- orthorhombic Ti₃GaO (space group Cmcm, orthorhombic): DFT (PBEsol) density of states within about 0.4 eV of the Fermi level 0.661 states/eV per atom
- TaNbN2 (space group P-3m1), neutral Nb vacancy, 36-atom cell: vdW-DF3-opt1 density of states within about 0.4 eV of the Fermi level 0.337 states/eV per atom
- tetragonal Mn₄IrCoSi₂ (space group P4̄m2, tetragonal), Fe_Ir defect, 1 of 4 replaced: DFT (PBEsol) density of states within about 0.4 eV of the Fermi level 0.651 states/eV per atom, spin polarisation near the Fermi level 70.27 %, net spin moment of the cell 22.99 μB, largest spin moment on one atom 2.570 μB
- cubic Mg₂VO₄ (space group Fd3̄m, cubic): r2SCAN+rVV10 density of states within about 0.4 eV of the Fermi level 0.365 states/eV per atom, spin polarisation near the Fermi level 100 %, largest spin moment on one atom 0.864 μB
- trigonal RuCu₃Al₆ (space group P3m1, trigonal), In_Al defect (site 1 of 6), 1 of 18 replaced: hybrid DFT (HSE06) density of states within about 0.4 eV of the Fermi level 0.178 states/eV per atom
- monoclinic TaRu₅ (space group C2/c, monoclinic): WC density of states within about 0.4 eV of the Fermi level 1.001 states/eV per atom
- tetragonal IrPt₄Ni₅ (space group P4/mmm, tetragonal), Pd_Pt defect (site 2 of 2), 12.5% Pd doping: DFT (PBEsol) density of states within about 0.4 eV of the Fermi level 1.521 states/eV per atom, spin polarisation near the Fermi level -19.33 %, net spin moment of the cell 4.985 μB, largest spin moment on one atom 0.667 μB
- Y6AgAuZn4 (space group I4/mmm): DFT (r2SCAN) density of states within about 0.4 eV of the Fermi level 0.683 states/eV per atom, energy of mixing from Y3AgZn2 and Y3AuZn2 in the P4/mmm structure -1.426 meV/atom
- tetragonal HfTi₃C₂N₂ (space group P4/mmm, tetragonal): DFT (LDA) density of states within about 0.4 eV of the Fermi level 0.316 states/eV per atom
- Ti4GeC2Bi (space group P-6m2): LDA (VWN) density of states within about 0.4 eV of the Fermi level 0.622 states/eV per atom
- beta-Ti₃Au, Zn_Ti defect, 1 of 24 replaced: DFT (PBEsol) (remark: doubtful: the average over energy may be far from the value at the Fermi level itself, and can even change the other way) density of states within about 0.4 eV of the Fermi level 1.083 states/eV per atom
- tetragonal Ti₂Pt₂Pd (space group P4/mbm, tetragonal): rMS-RPBEl density of states within about 0.4 eV of the Fermi level 0.617 states/eV per atom
- trigonal Y₆CuBi₂ (space group P31m, trigonal), Sn_Bi defect, 1 of 6 replaced: DFT (r2SCAN) (remark: doubtful: two programs disagree under PBEsol) density of states within about 0.4 eV of the Fermi level 0.678 states/eV per atom, net spin moment of the cell 15.39 μB
- tetragonal Zr₂IrNi₃Si₄ (space group P4̄m2, tetragonal), Ta_Zr defect, 1 of 8 replaced: SCAN+rVV10 density of states within about 0.4 eV of the Fermi level 0.354 states/eV per atom
- tetragonal Sr₂Zn₃Ga₄Ge (space group P4̄m2, tetragonal): DFT (r2SCAN) density of states within about 0.4 eV of the Fermi level 0.307 states/eV per atom
- tetragonal GaGe₂Sb (space group I4̄2d, tetragonal), neutral Va_Sb defect, cell size N_atoms = 32: hybrid DFT (HSE06) density of states within about 0.4 eV of the Fermi level 0.146 states/eV per atom
- orthorhombic TaRuP (space group Pnma, orthorhombic), Fe_Ru defect, 1 of 8 replaced: hybrid DFT (HSE06) density of states within about 0.4 eV of the Fermi level 0.197 states/eV per atom
- cubic IrRhCuSi (space group F4̄3m, cubic), neutral Va_Cu defect, cell size N_atoms = 32: r2SCAN+SOC (remark: doubtful: the average over energy may be far from the value at the Fermi level itself, and can even change the other way) density of states within about 0.4 eV of the Fermi level 0.454 states/eV per atom
- orthorhombic TiNiCu₄Al₂ (space group Pmmm, orthorhombic), neutral Ni_Ti defect, cell size N_atoms = 32: SCAN+rVV10 density of states within about 0.4 eV of the Fermi level 0.507 states/eV per atom
- cubic Ta₄AlS₈ (space group F4̄3m, cubic), vanadium dopant on a Ta site, 25% V doping: DFT (PBEsol) density of states within about 0.4 eV of the Fermi level 0.467 states/eV per atom
- orthorhombic TaW₃Mo₄Ru₄Pt₄ (space group Immm, orthorhombic): DFT (r2SCAN) density of states within about 0.4 eV of the Fermi level 0.587 states/eV per atom, energy of mixing from WMoRuPt and TaMoRuPt in the Pmmm structure -4.186 meV/atom
- Hf2NbTe6 (space group C2/m): BEEF-vdW density of states within about 0.4 eV of the Fermi level 0.513 states/eV per atom
- tetragonal ZrTi₂PdO (space group I4/mcm, tetragonal), neutral Zr_Ti defect, cell size N_atoms = 30: DFT (r2SCAN) density of states within about 0.4 eV of the Fermi level 0.748 states/eV per atom
- orthorhombic WIr₂Rh (space group Amm2, orthorhombic), neutral Va_Ir defect (site 3 of 3), cell size N_atoms = 32: r2SCAN+D3(BJ)-ATM density of states within about 0.4 eV of the Fermi level 0.588 states/eV per atom
- monoclinic Mn₄FeNi₅ (space group C2/m, monoclinic), neutral Va_Ni defect (site 3 of 3), cell size N_atoms = 30: DFT (PBEsol) density of states within about 0.4 eV of the Fermi level 0.935 states/eV per atom, spin polarisation near the Fermi level -54.22 %, net spin moment of the cell 61.67 μB, largest spin moment on one atom 3.481 μB
- cubic Ti₂MoAu (space group Fm3̄m, cubic), neutral Au_Ti defect, cell size N_atoms = 32: DFT (PBEsol) density of states within about 0.4 eV of the Fermi level 0.786 states/eV per atom
- rhombohedral MgMnIn₄Se₈ (space group R3m, rhombohedral), Bi_Se defect (next to 3 In and 1 Mg), 1 of 16 replaced: BLYP (remark: not the ground state) density of states within about 0.4 eV of the Fermi level 0.245 states/eV per atom, spin polarisation near the Fermi level 46.48 %, net spin moment of the cell 9.185 μB, largest spin moment on one atom 4.172 μB
- hexagonal TaNi₆Ga (space group P6̄m2, hexagonal), neutral Va_Ni defect (site 1 of 2), cell size N_atoms = 24: r2SCAN+rVV10 density of states within about 0.4 eV of the Fermi level 0.599 states/eV per atom
- orthorhombic In₃Ga₃PSb₅ (space group Pmm2, orthorhombic), neutral P_Sb defect (site 1 of 3), cell size N_atoms = 24: DFT (PBEsol) density of states within about 0.4 eV of the Fermi level 0.069 states/eV per atom
- tetragonal Mg₃ScNi₄ (space group P4/mmm, tetragonal), neutral Va_Sc defect, cell size N_atoms = 32: DFT (LDA) (remark: doubtful: the average over energy may be far from the value at the Fermi level itself, and can even change the other way) density of states within about 0.4 eV of the Fermi level 0.528 states/eV per atom
- hexagonal Ba₃Sr₂Sb₃ (space group P6₃/mcm, hexagonal), neutral Va_Sb defect, cell size N_atoms = 32: DFT (r2SCAN) density of states within about 0.4 eV of the Fermi level 0.479 states/eV per atom
- tetragonal TiTaN (space group P4/nmm, tetragonal): SCAN+rVV10 density of states within about 0.4 eV of the Fermi level 0.467 states/eV per atom